First-principles data

Within DFT (r2SCAN), monoclinic Sr2Ir2Al3 (C2/m, no. 12) is found to have a volume-normalized absorption cross section of a small nanosphere in water (400–700 nm) of 23 μm²/μm³ and a volume-normalized absorption cross section of a small nanosphere in water (700–1350 nm) of 7.0 μm²/μm³.
Within DFT (r2SCAN), tetragonal Ca2Rh3IrSi4 (P-4m2, no. 115) is found to have a volume-normalized absorption cross section of a small nanosphere in water (400–700 nm) of 23 μm²/μm³ and a volume-normalized absorption cross section of a small nanosphere in water (700–1350 nm) of 5.5 μm²/μm³.
Within DFT (r2SCAN), tetragonal La2Pd2Al (P4/mbm, no. 127) is found to have a volume-normalized absorption cross section of a small nanosphere in water (400–700 nm) of 20 μm²/μm³ and a volume-normalized absorption cross section of a small nanosphere in water (700–1350 nm) of 6.2 μm²/μm³.
tetragonal Pd2Pt3Ag (P4/mmm, no. 123) was studied in DFT (r2SCAN), where its volume-normalized absorption cross section of a small nanosphere in water (400–700 nm) equals 14 μm²/μm³ and its volume-normalized absorption cross section of a small nanosphere in water (700–1350 nm) equals 2.7 μm²/μm³.
triclinic Rh3IrCu (P-1, no. 2) was studied in DFT (r2SCAN), where its volume-normalized absorption cross section of a small nanosphere in water (400–700 nm) equals 7.6 μm²/μm³ and its volume-normalized absorption cross section of a small nanosphere in water (700–1350 nm) equals 1.5 μm²/μm³.
Within DFT (r2SCAN), AuCu3-type NdPt3 is found to have a volume-normalized absorption cross section of a small nanosphere in water (400–700 nm) of 8.7 μm²/μm³ and a volume-normalized absorption cross section of a small nanosphere in water (700–1350 nm) of 5.8 μm²/μm³.
Within DFT (r2SCAN), orthorhombic Ca2Ag5Zn5 (Pmmm, no. 47) is found to have a volume-normalized absorption cross section of a small nanosphere in water (400–700 nm) of 32 μm²/μm³ and a volume-normalized absorption cross section of a small nanosphere in water (700–1350 nm) of 2.5 μm²/μm³.
Within DFT (r2SCAN), hexagonal HfPdZn4 (P6/mmm, no. 191) is found to have a volume-normalized absorption cross section of a small nanosphere in water (400–700 nm) of 18 μm²/μm³ and a volume-normalized absorption cross section of a small nanosphere in water (700–1350 nm) of 6.1 μm²/μm³.
Within DFT (r2SCAN), orthorhombic Cr3Ni (Cmmm, no. 65) is found to have a volume-normalized absorption cross section of a small nanosphere in water (400–700 nm) of 8.8 μm²/μm³ and a volume-normalized absorption cross section of a small nanosphere in water (700–1350 nm) of 3.1 μm²/μm³.
CoNiPdPt (I-4m2) was studied in DFT (r2SCAN), where its volume-normalized absorption cross section of a small nanosphere in water (400–700 nm) equals 13 μm²/μm³ and its volume-normalized absorption cross section of a small nanosphere in water (700–1350 nm) equals 3.6 μm²/μm³.
DyRhGe (Pnma) was studied in DFT (r2SCAN), where its volume-normalized absorption cross section of a small nanosphere in water (400–700 nm) equals 15 μm²/μm³ and its volume-normalized absorption cross section of a small nanosphere in water (700–1350 nm) equals 6.7 μm²/μm³.
Mg6Pd5Sb (Immm) was studied in DFT (r2SCAN), where its volume-normalized absorption cross section of a small nanosphere in water (400–700 nm) equals 22 μm²/μm³ and its volume-normalized absorption cross section of a small nanosphere in water (700–1350 nm) equals 4.4 μm²/μm³.